{"compound": "reaction Mo(C6H6)2* → Mo(cyclo[CCHCHCHCHCH])(C6H6)* + H* on Mo(321) precovered with 10.8 H per nm²", "system": "cell cross-section 1.67 nm^2", "method": "r2SCAN+rVV10//rev-vdW-DF2", "remark": "the same calculation in rev-vdW-DF2 missed its lab check on clean surfaces' barriers", "energy of the activated complex relative to the reactant in the gas phase [eV]": -3.14}
{"compound": "non-crystalline SrTiO₃", "system": "reaction Sr-O + NH3 → Sr-NH2 + H-O of one molecule with one Sr-O bond, at one 2.54 Å bond chosen for a low-lying TS, where the attacked Sr has 6 O neighbors and the leaving O has 1 Ti and 3 Sr, at 98°, 109° and 133° to the bond", "method": "rev-vdW-DF2 on r2SCAN+rVV10 geometries", "remark": "the same calculation in r2SCAN+rVV10 missed its lab check on reaction energies; a learned potential made the glass; other bonds change too; the search is unsure in glasses with a metal; the attacked bond doesn't fully break", "net reaction energy E_rxn (reference: molecule in vacuum and empty glass matrix, negative values favorable) [eV]": 0.29}
{"compound": "hafnium oxide HfO₂", "space_group": "Pca2₁", "system": "tungsten atom occupying a hafnium lattice site, charge +1, spin 1/2, about C1 symmetry, nucleus: O with 1 W at 1.93 Å and 2 Hf at 2.21 to 2.22 Å, 1.93 Å from the atom with the most spin", "method": "DD-PBE0 on HSE06 geometries", "remark": "the electron may be partly the host's own", "Fermi contact hyperfine coupling a_iso of ¹⁷O [MHz]": -0.15, "anisotropic ¹⁷O hyperfine coupling constant b (A∥ = a + 2b) [MHz]": -9.60, "oxygen-17 quadrupole coupling constant (QCC) [MHz]": 4.12, "integrated spin magnetization in the atom's Voronoi volume [electrons]": 0.062}
{"compound": "monoclinic HfO₂, space group P21/c, with Al on 6.25% and Ta on 6.25% of cation sites", "system": "on a (001) polar-phase template at -2% epitaxial strain, in its own energetically favored orientation, one Hf₂₈Al₂Ta₂O₆₄ quasirandom configuration", "method": "LDA", "remark": "not checked against measurements", "total energy relative to the ferroelectric orthorhombic (Pca2_1) film [meV per formula unit]": -46.3}
{"compound": "MFM capacitor at V = 0 (film: Pca21 HfO₂ (111), both electrodes: Ru (0001))", "system": "6 cation planes thick, hcp Ru strained to fit the film, abrupt single-domain model, polarization counted from cubic fluorite, with 1/2 N added for each outermost cation at its top interface, polarized toward the top interface", "method": "RPBE on r2SCAN+rVV10 geometries", "remark": "not checked against measurements; includes any change in the interface's reconstruction", "formation energy with respect to the stoichiometric interface and N₂ at 0 K, without corrections [eV per N added]": -0.46}
{"compound": "Si-Si cleavage reaction between F⁻(aq) and the SiH₂(SiH₃)-SiH₃ cluster model of silicon", "system": "1 M etchant, 6 more waters treated explicitly, associative channel", "method": "ωB97M-V/SMD//B3LYP-D4", "remark": "this method missed its lab check; the change with temperature is unreliable", "Gibbs free energy barrier at 80 °C (largest rise from the reactants or any preceding minimum) [kJ mol⁻¹]": 110.0, "log10 of the per-bond transition state theory rate in s⁻¹ at 80 °C in 1 M etchant": -3.4}
{"compound": "NHNH(a) → 2 NH(a) over Rh(100)", "method": "optB88-vdW//rev-vdW-DF2", "remark": "the same calculation in rev-vdW-DF2 missed its lab check", "ETS − EIS, with the adsorbed reactant as initial state [eV]": 0.80, "energy of the activated complex relative to the reactant in the gas phase [eV]": -2.24}
{"compound": "thermal ALD of Ti5Si3 on Si/Ti-terminated Ti5Si3(0001) from Ti(N(CH3)2)4, then Si3H8", "system": "doses: 10 Pa for 2 s then 100 Pa for 10 s, with 5 s purges", "method": "a mean-field microkinetic model on optB88-vdW//rev-vdW-DF2 (worse than guessing on published processes)", "remark": "this model missed its lab check; the model has no sink for the precursor's carbon, so any that stays limits growth; no growth of Ti5Si3; that may be false, as this functional puts deposition too far uphill", "net GPC (Si, 200 °C) [atoms/nm²]": 0.00, "net GPC (Ti, 200 °C) [atoms/nm²]": 0.00}
{"compound": "gas-phase dissociative ionization e⁻ + AlCl3(PMe3) → AlCl2(PMe3) + Cl⁺ + 2 e⁻", "method": "CCSD(T)//ωB97X-D3(BJ)", "remark": "not checked against measurements", "thermochemical threshold Eth(0 K) [eV]": 18.20}
{"compound": "Os-Al compound OsAl", "space_group": "Pm3̄m", "system": "indium atom occupying an osmium lattice site, element-rich limits at μi = μi(pure element) or where a vacancy formation energy reaches zero, other compounds neglected", "method": "PBEsol on r2SCAN geometries", "remark": "not checked against measurements", "In impurity formation energy in the Os-rich limit, referenced to bulk In [eV]": 1.13, "In impurity formation energy in the Al-rich limit, referenced to bulk In [eV]": 0.42}
{"compound": "4H-CSi", "space_group": "P6₃mc", "system": "pair made of a chlorine atom occupying a carbon lattice site and hydrogen at an interstitial site, at the h site of C, total magnetic moment 1 μ_B for q = +1 and 0 μ_B for q = 0, metastable configuration for q = +1", "method": "HISS", "remark": "such values missed their lab check", "PL FWHM (0 K, hole capture, initial charge 0) [eV]": 0.51}
{"compound": "the aqueous cleavage of the Zr-O bond of Zr(OH)3-OZr(OH)3 (a cluster model of ZrO2) by HF2⁻", "system": "2 further explicit waters, etchant at 1 mol/L, an alternative to the lowest path found, a path on which the metal first binds the new group", "method": "LC-ωPBE-D3(BJ)/SMD//B3LYP-D4", "remark": "this method missed its lab check; the metal has fewer neighbors than in many solids, so may react far more easily than its film; the metal may hold too few waters; ωB97M-V's barriers on metals are below measured ones; forms with a further bridge, which can be much lower, were left out", "Gibbs free energy barrier at 25 °C (largest rise from the reactants or any preceding minimum) [kJ mol⁻¹]": 64.9}
{"compound": "fluorine interstitial (F_i) in a-In-Ga-Zn-O with In:Ga:Zn = 3:1:1", "system": "q = -1, fluoride, d(F–In) = 2.17 Å, 2.29 Å, 2.35 Å", "method": "r2SCAN", "remark": "a learned potential made the glass", "highest local vibrational mode frequency of the defect (harmonic, frozen host) [cm⁻¹]": 414, "net Bader charge of that fluorine atom [e]": -0.81}
{"compound": "diamond cubic Si", "space_group": "Fd-3m", "system": "Au on Si's site next to interstitial O, net spin 1 μB at charge 0 and 0 μB at charge -1", "method": "HSE06", "transition level ε(0/-) measured from the VBM [eV]": 0.71, "transition level ε(0/-) measured down from the CBM [eV]": 0.43}
{"compound": "amorphous mixed oxide of indium, gallium and zinc in the atomic proportions 2:3:1", "system": "O atom (bonded to 1 In and 2 Ga; 3.59 Å from the defect) at an O vacancy holding one H (charge +1; as H on metal; the missing O was bonded to 1 In and 2 Ga; nearest metals Ga at 1.8 Å, In at 2.2 Å, Ga at 2.5 Å, Ga at 3.4 Å and Ga at 3.8 Å)", "method": "r2SCAN", "remark": "not checked against measurements; a learned potential made the glass; without the cell's charged background, about 0.2 eV higher per unit of positive charge; with the core hole its sign may differ", "initial-state chemical shift of the O 1s binding energy from its mean in the defect-free film [eV]": -0.32, "initial-state O 1s core-level binding energy shift relative to the same atom in the defect-free structure [eV]": -0.10}
{"compound": "alpha-Al₂O₃", "space_group": "R3̄c", "system": "pair made of a gallium atom occupying an aluminum lattice site and an oxygen monovacancy, most stable geometry for each charge state", "method": "r2SCAN", "remark": "not checked against measurements", "defect relaxation volume for q = 0 [Å^3]": 1.3, "formation energy sensitivity to equibiaxial tensile strain in the (001) plane for the defect with charge 0, ∂E_form/∂ε [meV/%]": -23, "lowest slope of formation energy vs. tensile strain among defect orientations, uniaxial stress along [100], charge 0 [meV/%]": -53, "rate of change of the formation energy with uniaxial-stress tensile strain along [100], q = 0, highest value over orientations [meV/%]": 32}
{"compound": "Bi_Ti substitutional defect in amorphous TiSi", "system": "site average", "method": "RPBE on r2SCAN geometries", "remark": "not checked against measurements; a learned potential made the glass; some hops differ from the host atom's; sites were chosen for an easy hop of the host's atom", "binding energy with an adjacent titanium vacancy, positive when binding is favorable [eV]": 0.22}
{"compound": "Ti2CN", "space_group": "I41/amd", "system": "Cd migration by the vacancy mechanism, an ordered alloy, on Ti's site, paired with a vacancy of Ti", "method": "RPBE on r2SCAN geometries", "remark": "the same calculation in r2SCAN missed its lab check", "Ea for diffusion at constant cv [eV]": 3.84}
{"compound": "platinum silicide Pt₂Si", "space_group": "I4/mmm", "system": "freestanding 1.83 nm thick membrane with (112) surface orientation, made, 9-layer slab", "method": "PBEsol on rescaled r2SCAN geometries", "N(EF) [states/(eV atom)]": 0.284}
{"compound": "aqueous-phase HCl attack cleaving the Ge–N linkage of the GeF₃-NHGe(OH)₃ cluster representing an oxidized germanium nitride surface", "system": "3 more waters included explicitly, 1 mol dm⁻³ etchant with its components already associated, proceeds associatively, not by the lowest path found", "method": "LC-ωPBE-D3(BJ)/SMD//B3LYP-D4", "remark": "this method missed its lab check; rough, as a constrained structure stands in for a saddle", "Gibbs free energy barrier at 25 °C (largest rise from the reactants or any preceding minimum) [kJ mol⁻¹]": 51.5}
{"compound": "bixbyite O₃Y₂", "system": "cobalt atom occupying an yttrium lattice site, Y site surrounded by 6 O atoms averaging 2.28 Å away, m_tot(q = +1) = 3 μB, m_tot(q = 0) = 4 μB, q = +1 not in its ground-state configuration", "method": "HSE06 + one-dimensional multiphonon theory", "remark": "the same atoms are lower as another defect; the host also self-traps holes; near or past the s-wave limit, so it only shows fast capture; such values missed their lab check badly, and real capture can be far faster", "direct non-radiative multiphonon capture cross-section for holes at 300 K, defect initially in charge state 0 [cm²]": 1.3e-14, "direct non-radiative multiphonon capture cross-section for holes at 150 K, defect initially in charge state 0 [cm²]": 2e-14, "direct non-radiative multiphonon capture cross-section for holes at 450 K, defect initially in charge state 0 [cm²]": 1e-14, "Cp (300 K, direct multiphonon capture, defect charge q = 0 before capture) [cm³/s]": 9.2e-08, "activation energy of the hole capture cross section near 300 K for charge state 0 [eV]": -0.02}
{"compound": "fluorine-doped 2H-WS₂ (P63/mmc) at a doping concentration of 2.3×10²¹ cm⁻³ (6.25% of S sites)", "system": "bulk, supercell with neutral dopants, fixed undoped r2SCAN+rVV10 lattice, Wyckoff site symmetry m, spin-orbit coupling omitted", "method": "HSE06 on r2SCAN+rVV10 geometries", "remark": "not checked against measurements; another form is close in energy, and other methods may prefer it; one dopant per cell can't show mixed charge states", "free-carrier-to-dopant ratio n_free/N_dop (carriers in host bands)": 0.00}
{"compound": "AlH3(N(CH3)3) adsorbed on Al-terminated D023-ZrAl3(110)", "method": "detailed balance with unit sticking on RPBE//rev-vdW-DF2", "remark": "the same calculation in rev-vdW-DF2 missed its lab check on binding energies; some starts fell apart, so it may be short-lived", "log10 of the thermal desorption rate constant k_des in s⁻¹ at 200 °C": 8.4, "log10 of the thermal desorption rate constant k_des in s⁻¹ at 300 °C": 10.0, "log10 of the thermal desorption rate constant k_des in s⁻¹ at 400 °C": 11.0}
{"compound": "hafnium zirconium oxide HfZrO₄", "space_group": "Pc", "system": "nitrogen at an interstitial site, M_tot = 0 μ_B at q = +5, M_tot = 1 μ_B at q = +4, metastable state at q = +5", "method": "r2SCAN", "remark": "one charge is never the lowest (negative U); an unsure charge correction; one charge would lose its carrier to a band; a lower structure may be missing; such energies were too low in their lab check", "vertical emission energy for radiative electron capture at charge state +5 [eV]": 3.42}